Computed values

Ag3Sb (space group Pmmn), (100) surface, 12.0 Å film
functional: PBE+D3(BJ)
density of states within about 0.2 eV of the Fermi level: 0.272 states/eV per atom